formula & symmetry & case & method & remark & result \\
\hline
monoclinic ZrO2 & P21/c & Si on Zr's site next to Y on Zr's site, charge 0, spin 1/2, about C1 symmetry, nucleus: Zr with 7 O at 2.03 to 2.28 Å, 4.24 Å from the atom with the most spin & hybrid DFT (HSE06) & a lower, rearranged state exists & C$_{Q}$(⁹¹Zr) 25.2 MHz; η 0.44; integrated spin magnetization in the atom's Voronoi volume 0.009 electrons; atomic s spin population ρ$_{s}$ (PAW sphere) 0.004 electrons; site-projected net spin of p character (PAW sphere) 0.003 electrons; integrated d spin density inside the atomic PAW sphere 0.003 electrons \\
HfZrO4 & Pc & W on Hf's site next to a vacancy of Hf, polar orthorhombic phase, Hf and Zr in alternate (001) planes, charge -1, spin 1/2, about C1 symmetry, nucleus: Zr with 7 O at 2.01 to 2.28 Å, 2.15 Å from the atom with the most spin & hybrid DFT (HSE06) & this charge is never the stable one & C$_{Q}$(⁹¹Zr) -18.1 MHz; η 0.67; integrated spin magnetization in the atom's Voronoi volume -0.011 electrons; atomic s spin population ρ$_{s}$ (PAW sphere) -0.003 electrons; integrated d spin density inside the atomic PAW sphere -0.008 electrons \\